Computed values

r²SCAN run on hexagonal RhGe (rhodium monogermanide) in P63mc finished: D(E) averaged from about 0.2 eV below to about 0.2 eV above E_F = 0.469 states/eV per atom, mean Fermi velocity ⟨v_F⟩ = 6.810 10⁵ m/s, total energy with respect to the Pnma structure = 569.8 meV atom⁻¹
LDA run on tetragonal Cr5Se4 in I4/m (remark: doubtful: the average over energy may be far from the value at the Fermi level itself, and can even change the other way) finished: D(E) averaged from about 0.2 eV below to about 0.2 eV above E_F = 0.861 states/eV per atom
GGA-PBEsol run on rhombohedral CsRuO3 in R-3m, same cell size and shape as RbRuO3 (remark: doubtful: the average over energy may be far from the value at the Fermi level itself, and can even change the other way) finished: D(E) averaged from about 0.2 eV below to about 0.2 eV above E_F = 0.441 states/eV per atom
optB88-vdW run on tetragonal In2Cu2BiSb in P-4m2, external pressure of 2 GPa (remark: doubtful: the k-mesh, or the interpolation on it, may be too coarse) finished: D(E) averaged from about 0.2 eV below to about 0.2 eV above E_F = 0.510 states/eV per atom
r²SCAN run on rhombohedral AgAl4 in R-3m, -3.6% strain along the [1-100] axis, no transverse cell relaxation finished: D(E) averaged from about 0.2 eV below to about 0.2 eV above E_F = 0.280 states/eV per atom, strain energy E_s = 11.11 meV atom⁻¹, uniaxial stress σ (positive in tension) = -6.650 GPa
GGA-PBEsol run on tetragonal SrNi2SiGe in I4mm finished: D(E) averaged from about 0.2 eV below to about 0.2 eV above E_F = 0.623 states/eV per atom, shear modulus (VRH average) = 46.90 GPa, Young's modulus E in the Hill approximation = 118.5 GPa, second-order elastic constant C11 = 180.2 GPa, second-order elastic constant C12 = 37.18 GPa, second-order elastic constant C13 = 57.24 GPa
GGA-PBEsol run on monoclinic Zr2Ta2C3 in C2/m finished: D(E) averaged from about 0.2 eV below to about 0.2 eV above E_F = 0.303 states/eV per atom, shear modulus (VRH average) = 137.2 GPa, Young's modulus E in the Hill approximation = 343.4 GPa, VRH Poisson's ratio = 0.252, longitudinal wave velocity of the polycrystalline aggregate = 6.299 km s⁻¹, polycrystalline transverse sound velocity = 3.629 km s⁻¹
HSE12s run on rhombohedral NaUO4 in R-3m finished: D(E) averaged from about 0.2 eV below to about 0.2 eV above E_F = 0.159 states/eV per atom
OFR2 run on tetragonal YPd6Sb in P4/mmm, +2.4% strain along the [001] axis, no transverse cell relaxation finished: D(E) averaged from about 0.2 eV below to about 0.2 eV above E_F = 0.439 states/eV per atom
r2SCAN+rVV10 run on NbSnPtS6 in P3m1, +2.25% shear strain between [1-100] and [11-20] finished: D(E) averaged from about 0.2 eV below to about 0.2 eV above E_F = 0.256 states/eV per atom, strain energy E_s = 1.956 meV atom⁻¹, σ_shear = 1.368 GPa
r2SCAN-L run on CrB-type zirconium monosilicide, +2.25% strain along the [100] axis, no transverse cell relaxation finished: D(E) averaged from about 0.2 eV below to about 0.2 eV above E_F = 0.283 states/eV per atom, mean Fermi velocity ⟨v_F⟩ = 4.443 10⁵ m/s, strain energy E_s = 5.936 meV atom⁻¹, uniaxial stress σ (positive in tension) = 4.884 GPa
r²SCAN run on tetragonal La2Ni4Al3Si in P-4m2 finished: D(E) averaged from about 0.2 eV below to about 0.2 eV above E_F = 0.702 states/eV per atom
GGA-PBEsol run on tetragonal Ta4Pt5Pd in P4/mmm finished: D(E) averaged from about 0.2 eV below to about 0.2 eV above E_F = 0.670 states/eV per atom, shear modulus (VRH average) = 115.0 GPa, Young's modulus E in the Hill approximation = 300.7 GPa, second-order elastic constant C11 = 458.0 GPa, second-order elastic constant C12 = 127.3 GPa, second-order elastic constant C13 = 186.6 GPa
OFR2 run on orthorhombic WTiSe4 in Cmmm finished: D(E) averaged from about 0.2 eV below to about 0.2 eV above E_F = 0.734 states/eV per atom
mBEEF run on rhombohedral MoAlO2 in R-3m finished: D(E) averaged from about 0.2 eV below to about 0.2 eV above E_F = 0.256 states/eV per atom, mean Fermi velocity ⟨v_F⟩ = 6.708 10⁵ m/s
mTASK run on rhombohedral Co3PtCu in R3m, external pressure of 10 GPa finished: D(E) averaged from about 0.2 eV below to about 0.2 eV above E_F = 0.583 states/eV per atom, spin polarisation of the electronic states near the Fermi level = -57.68 %, largest atomic spin magnetic moment = 2.134 μB
GGA-PBEsol run on orthorhombic GeSiC in Ima2, external pressure of 1.5 GPa finished: D(E) averaged from about 0.2 eV below to about 0.2 eV above E_F = 0.399 states/eV per atom
PBEsol+SOC run on tetragonal U3Si2Ge2 in I4/mmm finished: D(E) averaged from about 0.2 eV below to about 0.2 eV above E_F = 1.842 states/eV per atom
LDA run on tetragonal Sc4FePd in P4/mmm finished: D(E) averaged from about 0.2 eV below to about 0.2 eV above E_F = 0.916 states/eV per atom
GGA-PBEsol run on monoclinic FeCo2Ge4 in C2/m, (001) biaxial strain, ε = +2.4% finished: D(E) averaged from about 0.2 eV below to about 0.2 eV above E_F = 0.567 states/eV per atom, spin polarisation of the electronic states near the Fermi level = -14.97 %, largest atomic spin magnetic moment = 0.392 μB, strain energy E_s = 10.98 meV atom⁻¹, avg. in-plane stress (+ = tension) = 4.806 GPa
optB88-vdW run on NbW in Amm2, +0.8% uniaxial strain along [001] finished: D(E) averaged from about 0.2 eV below to about 0.2 eV above E_F = 0.615 states/eV per atom
MS-PBEl run on PdHg6 in R-3m finished: D(E) averaged from about 0.2 eV below to about 0.2 eV above E_F = 0.331 states/eV per atom
HSE run on tetragonal Ni8Zn in I4/mmm, +2% strain along the [110] axis, no transverse cell relaxation finished: D(E) averaged from about 0.2 eV below to about 0.2 eV above E_F = 0.229 states/eV per atom, spin polarisation of the electronic states near the Fermi level = -4.76 %, largest atomic spin magnetic moment = 0.801 μB
AM05 run on orthorhombic Ru2AgCu3 in Amm2, [001] axis strained uniaxially by -1.5% finished: D(E) averaged from about 0.2 eV below to about 0.2 eV above E_F = 1.138 states/eV per atom, strain energy E_s = 1.522 meV atom⁻¹, uniaxial stress σ (positive in tension) = -2.602 GPa